{"formula": "ramsdellite-type titanium dioxide", "case": "biaxial ε∥ = +1%, (100) plane", "xc": "SevenNet-0 (machine-learned potential)", "energy relative to the unstrained cell [meV/atom]": 1.419, "mean in-plane stress, positive in tension [GPa]": 1.903}